When a 2D slab of ReTl2Br6 in C2/m (2 layers thick) is calculated with HSE06 (remark: not the ground state), the CBM effective mass is 0.79 m_0. When ordered Cd0.6Zn0.4Te in I-4m2 is calculated with HISS, the CBM effective mass is 0.12 m_0. We ran PBEsol on Ga2SSe2 in Cm and found that its CBM effective mass is 0.14 m_0. We ran HSE06 on ordered WSe0.5Te1.5 in P2/m and found that its CBM effective mass is 0.45 m_0. We ran PBEsol on ordered BeGe0.5Si0.5As2 in I-4 and found that its CBM effective mass is 0.30 m_0. We ran r2SCAN on SrHN in I4mm and found that its CBM effective mass is 0.32 m_0. When SrCa2O3 in P-3m1 is calculated with TPSS, the CBM effective mass is 0.54 m_0. We ran PBEsol on InGaAl3Sb5 in Cm (remark: doubtful) and found that its CBM effective mass is 0.05 m_0. When a 2D slab of HfIn2Se3 in P21/m (1 monolayer) is calculated with rVV10, the CBM effective mass is 0.49 m_0. We ran HISS on Sn2ZrS4Se2 in C2/m and found that its CBM effective mass is 0.72 m_0. When ZnCd2S2Te in Cm is calculated with HSE06, the CBM effective mass is 0.14 m_0. When AlGeP in P3m1 is calculated with PBEsol, the CBM effective mass is 0.34 m_0.